formula; space group; system; method; result
Cd2Be2S3Se; R3m; -1.5% uniaxial strain along [1-100], other dimensions held; r²SCAN+rVV10; "strain energy 1.444 meV per atom; axial stress under uniaxial loading (tensile positive) -1.550 GPa"
antifluorite Li2O; -; uniaxially strained by +0.8% along [110]; PBEsol; "strain energy 0.221 meV per atom; axial stress under uniaxial loading (tensile positive) 1.223 GPa"
wurtzite AlP; -; under biaxial strain of +2% in the (0001) plane; LDA; "strain energy 9.473 meV per atom; average of the two in-plane principal stresses (tension taken as positive) 3.702 GPa"
AlBN2; No. 115; under biaxial strain of +0.75% in the (110) plane; r2SCAN; "strain energy 1.250 meV per atom; average of the two in-plane principal stresses (tension taken as positive) 3.572 GPa"